Task: estimate the r²SCAN+rVV10 result for RuO4 adsorbed on bare Ir(111) surface (1.02 nm² surface unit cell) (remark: a lower, reacted state exists).
Answer: d_min(O_molecule–Ir_surface) 1.89 Å, d_min(Ru_molecule–Ir_surface) 2.56 Å, maximum relative elongation of the molecule's Ru–O bonds on adsorption 14 % and Bader net charge of the adsorbate -1.19 e